{"formula": "[TiO(H2O)5]²⁺ + C3H6O3 = [Ti(C3H5O3)(OH)(H2O)3]²⁺ + 2 H2O (aqueous)", "case": "ligand, in any protonation state: L-lactate", "xc": "r²SCAN-D4/SMD//B3LYP-D4 with 12 explicit outer waters", "remark": "not checked against measurements, and ωB97M-V/SMD's mean absolute error on binding constants is 2.5 log units", "log K value for the reaction at 25 °C": 6.5}
{"formula": "solution-phase reaction [MoO3(OH)]⁻ + C7H6O3 ⇌ [MoO2(C7H4O3)(OH)(H2O)]⁻ in water", "case": "ligand, in any protonation state: salicylate", "xc": "PBE0-D3(BJ)/SMD//B3LYP-D4 with no outer waters", "remark": "not checked against measurements, and ωB97M-V/SMD's mean absolute error on binding constants is 9.3 log units", "log K value for the reaction at 25 °C": -3.7}
{"formula": "the aqueous equilibrium [Sn(OH)6]²⁻ + C6H8O7 ⇌ [Sn(C6H5O7)(OH)3]²⁻ + 3 H2O", "case": "ligand, in any protonation state: citrate", "xc": "ωB97M-V/SMD//B3LYP-D4 with 12 explicit outer waters", "remark": "not checked against measurements, and ωB97M-V/SMD's mean absolute error on binding constants is 2.5 log units", "log K value for the reaction at 25 °C": 16.2, "ΔG°_rxn(25 °C) [kJ mol⁻¹]": -92.7}
{"formula": "[Hf(OH)2(H2O)6]²⁺ + C7H6O3 = [Hf(C7H4O3)(H2O)6]²⁺ + 2 H2O (aqueous)", "case": "ligand, in any protonation state: salicylate", "xc": "ωB97M-V/C-PCM//B3LYP-D4 with no outer waters", "remark": "not checked against measurements, and ωB97M-V/SMD's mean absolute error on binding constants is 9.3 log units", "log K value for the reaction at 25 °C": 1.8}
{"formula": "ligand-exchange equilibrium [ReO3(OH)(H2O)] + C4H6O6 ⇌ [ReO3(C4H5O6)(H2O)] + H2O in water", "case": "ligand, in any protonation state: L-tartrate", "xc": "PBE0-D3(BJ)/SMD//B3LYP-D4 with 12 explicit outer waters", "remark": "not checked against measurements, and ωB97M-V/SMD's mean absolute error on binding constants is 2.5 log units; a species may have a lower form", "log K value for the reaction at 25 °C": 4.1}
{"formula": "formation of [Ta(C2O4)3(H2O)2]⁻ and H2O from [Ta(C2O4)2(OH)2(H2O)]⁻ and C2H2O4 in aqueous media", "case": "ligand, in any protonation state: oxalate", "xc": "PBE0-D3(BJ)/SMD//B3LYP-D4 with 12 explicit outer waters", "remark": "not checked against measurements, and ωB97M-V/SMD's mean absolute error on binding constants is 2.5 log units; a species may have a lower form", "log K value for the reaction at 25 °C": 1.9}
{"formula": "complex formation in water (C2H2O4 + [Ge(C2O4)2(OH)2]²⁻ → [Ge(C2O4)3]²⁻ + 2 H2O)", "case": "ligand, in any protonation state: oxalate", "xc": "PBE0-D3(BJ)/SMD//B3LYP-D4 with no outer waters", "remark": "not checked against measurements, and ωB97M-V/SMD's mean absolute error on binding constants is 9.3 log units", "log K value for the reaction at 25 °C": 8.9}
{"formula": "aqueous conversion of [Hf(OH)4(H2O)2] and C4H6O4 into [Hf(C4H4O4)(OH)2(H2O)2] with elimination of 2 H2O", "case": "ligand, in any protonation state: succinate", "xc": "DLPNO-CCSD(T)/CBS//B3LYP-D4 plus ωB97M-V/SMD solvation with no outer waters", "remark": "not checked against measurements, and ωB97M-V/SMD's mean absolute error on binding constants is 9.3 log units", "log K value for the reaction at 25 °C": 7.9}